According to GGA-PBEsol, PdNi2 (No. 164) has a c11 of 343.2 GPa, a c12 of 153.3 GPa, a c13 of 132.4 GPa, a c33 of 365.2 GPa and a c44 of 81.65 GPa.
At the GGA-PBEsol level, AuReO4 (I41/a) (remark: doubtful: the cell is unstable against strain in DFT) shows a c11 of 57.99 GPa, a c12 of 26.66 GPa, a c13 of 50.43 GPa, a c33 of 91.56 GPa and a c44 of -21.33 GPa.
At the RPBE level, La3In (No. 225) (remark: doubtful: the cell is unstable against strain in DFT) shows a c11 of 23.86 GPa, a c12 of 38.74 GPa and a c44 of 24.63 GPa.
At the PET-OMAD-S (machine-learned potential) level, Sn2Si6C7Ge (No. 156) shows a c11 of 236.8 GPa, a c12 of 123.7 GPa, a c13 of 112.8 GPa, a c33 of 259.2 GPa and a c44 of -34.23 GPa.
At the DFT-LDA level, La2GaAlO6 (No. 148) (remark: doubtful: the cell is unstable against strain in DFT) shows a c11 of 273.1 GPa, a c12 of 222.4 GPa, a c13 of 116.3 GPa, a c33 of 383.8 GPa and a c44 of 66.04 GPa.
According to MACE-MPA-0 (machine-learned potential), Pr2SnGe2 (No. 127) has a c11 of 55.79 GPa, a c12 of 85.70 GPa, a c13 of 41.53 GPa, a c33 of 120.3 GPa, a c44 of 44.29 GPa and an ω_max(Γ) of the simulation cell of 189.1 cm^-1.
According to GGA-PBE, PbSnSTe (No. 160) (remark: doubtful: the cell is unstable against strain in DFT) has a c11 of 64.46 GPa, a c12 of 29.64 GPa, a c13 of 22.33 GPa, a c33 of 39.92 GPa and a c44 of -4.95 GPa.
According to r²SCAN+rVV10, Cu4OSe (No. 215) (remark: doubtful: the cell is unstable against strain in DFT) has a c11 of 93.11 GPa, a c12 of 86.77 GPa and a c44 of -1.93 GPa.
At the PET-OMat-S (machine-learned potential) level, CuFeOSe (No. 156) (remark: not the ground state) shows a c11 of 61.81 GPa, a c12 of 125.4 GPa, a c13 of 57.93 GPa, a c33 of 120.8 GPa and a c44 of 12.79 GPa.
At the MACE-MPA-0 (machine-learned potential) level, InCu3O2 (R-3m) shows a c11 of 59.45 GPa, a c12 of 50.16 GPa, a c13 of 29.75 GPa, a c33 of 43.29 GPa and a c44 of -4.95 GPa.
At the PET-OMAD-S (machine-learned potential) level, CaLa (Pm-3m) shows a c11 of 21.38 GPa, a c12 of 21.81 GPa and a c44 of 17.08 GPa.
According to GGA-PBEsol, Co2Cu (P-3m1) has a c11 of 368.6 GPa, a c12 of 140.1 GPa, a c13 of 103.2 GPa, a c33 of 365.4 GPa, a c44 of 74.29 GPa and a Hill-averaged Poisson ratio of 0.298.
According to DFT-LDA, TiMoSeTe3 (No. 156) (remark: doubtful) has a c11 of 106.9 GPa, a c12 of 60.63 GPa, a c13 of 16.81 GPa, a c33 of 54.57 GPa and a c44 of -0.40 GPa.
According to PET-OMat-S (machine-learned potential), RbZnBr3 (No. 194) has a c11 of 25.57 GPa, a c12 of 9.57 GPa, a c13 of 4.72 GPa, a c33 of 37.37 GPa, a c44 of -2.39 GPa and an ω_max(Γ) of the simulation cell of 186.1 cm^-1.
At the GGA-PBE level, NaLiTaNbS6 (No. 146) (remark: doubtful: the cell is unstable against strain in DFT) shows a c11 of 80.29 GPa, a c12 of 37.97 GPa, a c13 of 29.31 GPa, a c33 of 69.17 GPa and a c44 of 0.15 GPa.
According to MACE-MPA-0 (machine-learned potential), Sn3Ge3P2N6 (No. 174) has a c11 of 54.79 GPa, a c12 of 110.8 GPa, a c13 of 42.86 GPa, a c33 of 176.1 GPa, a c44 of 23.10 GPa and an ω_max(Γ) of the simulation cell of 664.0 cm^-1.
At the MACE-MPA-0 (machine-learned potential) level, AgGaO2 (No. 156) shows a c11 of 80.30 GPa, a c12 of 100.4 GPa, a c13 of 71.66 GPa, a c33 of 203.7 GPa and a c44 of 5.79 GPa.
At the PET-OMat-S (machine-learned potential) level, Mn3Ni6InGa2 (No. 164) shows a c11 of 252.7 GPa, a c12 of 111.8 GPa, a c13 of 85.17 GPa, a c33 of 260.3 GPa and a c44 of 32.46 GPa.
According to PET-OMAD-S (machine-learned potential), AgBa3N (No. 194) has a c11 of 43.96 GPa, a c12 of 19.76 GPa, a c13 of 6.71 GPa, a c33 of 54.21 GPa, a c44 of -3.67 GPa and an ω_max(Γ) of the simulation cell of 412.0 cm^-1.
At the GGA-PBEsol level, AlF3 (No. 166) (remark: doubtful) shows a c11 of 232.9 GPa, a c12 of 69.04 GPa and a c44 of 109.4 GPa.
At the PET-OMat-S (machine-learned potential) level, Au2AgSn (No. 187) shows a c11 of 73.22 GPa, a c12 of 73.28 GPa, a c13 of 65.50 GPa, a c33 of 137.3 GPa and a c44 of 22.39 GPa.
According to r²SCAN, W3Au5 (No. 229) (remark: doubtful: the cell is unstable against strain in DFT) has a c11 of 191.7 GPa, a c12 of 241.3 GPa and a c44 of 100.4 GPa.
At the SevenNet-l3i5+D3(BJ) (machine-learned potential) level, Rb2KAsCl6 (No. 225) shows a c11 of 47.91 GPa, a c12 of 5.59 GPa, a c44 of -3.04 GPa and an ω_max(Γ) of the simulation cell of 278.9 cm^-1.
According to PBE+D3, LiSbSe2 (P4/nmm) (remark: doubtful: the cell is unstable against strain in DFT) has a c11 of 89.71 GPa, a c12 of 37.63 GPa, a c13 of 18.74 GPa, a c33 of 63.26 GPa and a c44 of -3.04 GPa.